First-principles data

- CaBiS2Cl (C2/m): WC directional harmonic mean hole mass ⟨1/m_h*⟩⁻¹ 1.821 m0
- Sc₆InYN₈ (R3m): r²SCAN directional harmonic mean hole mass ⟨1/m_h*⟩⁻¹ 0.403 m0
- BeCd₄Se₅ (I4̄): r²SCAN directional harmonic mean hole mass ⟨1/m_h*⟩⁻¹ 0.293 m0
- Al₃AsSb₂ (Imm2): PBEsol directional harmonic mean hole mass ⟨1/m_h*⟩⁻¹ 0.192 m0, Hill shear modulus 31.61 GPa, Young's modulus (Voigt–Reuss–Hill average) 80.44 GPa, Poisson's ratio (Voigt–Reuss–Hill average) 0.273, calculated Vickers hardness (empirical relation) 4.772 GPa
- Ba₂Ca₄HfO₈ (I4/mmm): PBEsol (remark: doubtful) directional harmonic mean hole mass ⟨1/m_h*⟩⁻¹ 0.759 m0
- KNa₂H₃ (Immm): LMBJ (remark: doubtful) directional harmonic mean hole mass ⟨1/m_h*⟩⁻¹ 3.785 m0
- MgSn₃O₄ (I4mm): MVS directional harmonic mean hole mass ⟨1/m_h*⟩⁻¹ 0.954 m0
- Ca₄AsSe₂Cl (I4/mmm): WC (remark: doubtful) directional harmonic mean hole mass ⟨1/m_h*⟩⁻¹ 0.566 m0
- K2AlGaS4 (C2): AK13 directional harmonic mean hole mass ⟨1/m_h*⟩⁻¹ 2.843 m0
- Ba₂TiPdO₆ (Fm3̄m): r²SCAN (remark: doubtful) directional harmonic mean hole mass ⟨1/m_h*⟩⁻¹ 2.912 m0
- Li₂SrSe₂ (P3̄m1): r2SCAN+rVV10 directional harmonic mean hole mass ⟨1/m_h*⟩⁻¹ 0.553 m0
- Cd₂Zn₂SSe₃ (Amm2): r²SCAN directional harmonic mean hole mass ⟨1/m_h*⟩⁻¹ 0.287 m0
- BaPb2SrO4 (Cmmm): r²SCAN (remark: doubtful) directional harmonic mean hole mass ⟨1/m_h*⟩⁻¹ 0.180 m0
- Ba₂CdO₃ (Immm): mTASK (remark: doubtful) directional harmonic mean hole mass ⟨1/m_h*⟩⁻¹ 0.982 m0
- Zr₂Rh₂AsP (P4̄m2): LDA directional harmonic mean hole mass ⟨1/m_h*⟩⁻¹ 0.370 m0
- K2ZnZrS4 (P2/m): mBJ directional harmonic mean hole mass ⟨1/m_h*⟩⁻¹ 0.749 m0